DFT results

| Crystal | Space group | Method | Phonon free energy F_ph(50 K) [meV/atom] | Phonon free energy F_ph(100 K) [meV/atom] | Phonon free energy F_ph(200 K) [meV/atom] | Phonon free energy F_ph(298 K) [meV/atom] | Phonon free energy F_ph(600 K) [meV/atom] | Phonon free energy F_ph(1000 K) [meV/atom] |
|---|---|---|---|---|---|---|---|---|
| CuP3Si2 | Imm2, orthorhombic | r²SCAN | 56 | 55 | 45 | 26 | -68 | -249 |
| Ruddlesden–Popper Ca3Mn2O7 | Cmc2_1, orthorhombic | r2SCAN+U | 66 | 65 | 58 | 43 | -39 | -203 |
| Sr2NBr (strontium nitride bromide) | R-3m, rhombohedral | r²SCAN | 30 | 26 | 5 | -26 | -166 | -409 |
| Rb2PtCl6 (rubidium chloroplatinate) | Fm-3m, cubic | r2SCAN+rVV10 | 28 | 22 | -2 | -36 | -185 | -442 |
| AuCr3O8 | C2/m, monoclinic | r2SCAN+U | 74 | 72 | 60 | 42 | -49 | -223 |
| AsIn3Se3 | Cm, monoclinic | r2SCAN+rVV10 | 24 | 17 | -9 | -47 | -205 | -475 |
| Ag3S3SeV | R3m, rhombohedral | r2SCAN+rVV10 | 33 | 27 | 4 | -29 | -172 | -421 |
| AgI | F-43m | r2SCAN+rVV10 | 10 | -3 | -44 | -97 | -304 | -639 |